We ran PBEsol on a neutral Li vacancy (V(Li)) (site 2 of 2) in 9R Li (R-3m) (48-atom cell, from the pure elements) and found that its defect formation energy is 0.64 eV. When the (100) surface plane of Ti2V2CN (C2/m) (6.8 Å film) is calculated with optB88-vdW, the net moment is 0.14 μB/atom. We ran LDA on a neutral In-on-Ga antisite (In(Ga)) (site 1 of 2) in ordered In0.5GaAl0.5S3 (R3) (30-atom cell) and found that its mean outward shift of the defect site's first shell of neighbours is 0.099 Å and its largest shift of a host atom is 0.126 Å. When ordered Sn0.5Ge0.5TiO4 (Pmmm) is calculated with PBEsol, the bulk modulus is 217 GPa.